clean (110) surface of molybdenum, inhibitor layer of 1,3-diisopropylimidazol-2-ylidene (bound by IiPr → C9H15N2* + ½ H2), in-plane cell area 1.54 nm², areal density of 0.7 molecules/nm² / r²SCAN+rVV10 / mean surface-adsorbate C-Mo bond length 2.37 Å / mean surface-adsorbate N-Mo bond length 2.12 Å / mean Bader charge of the largest adsorbed fragment of a molecule -1.59 e / difference in cell dipole moment, inhibited minus uninhibited surface (positive if its positive end points outward) 0.95 e Å